Computed values

r2SCAN+rVV10 on rev-vdW-DF2 geometries predicts that an ordered monolayer of the phosphonic acid C11H25O3P (R-PO(OH)2 → RPO3H* + ½ H2, R = undecyl) on bare Cu(100) (remark: not checked against measurements; a small difference, which magnifies errors) has a reaction energy per additional molecule as coverage goes from 3.94 to 4.51 nm⁻² (negative if favourable) of -4.2 eV.

r2SCAN+rVV10 gives an inhibitor layer of ethanol (bound by EtOH → C2H5O* + ½ H2) on clean W(110) surface (1.48 nm² cell) (remark: this method missed its lab check on layers' densities and losses) a differential reaction energy per molecule between coverages of 0 and 0.7 nm⁻² of -1.84 eV, a differential reaction energy per molecule between coverages of 0.7 and 1.3 nm⁻² of -1.70 eV, a differential reaction energy per molecule between coverages of 1.3 and 2.7 nm⁻² of -1.72 eV, a differential reaction energy per molecule between coverages of 2.7 and 3.4 nm⁻² of -1.74 eV, a differential reaction energy per molecule between coverages of 3.4 and 4.7 nm⁻² of -1.51 eV and a differential reaction energy per molecule between coverages of 4.7 and 5.4 nm⁻² of -1.05 eV.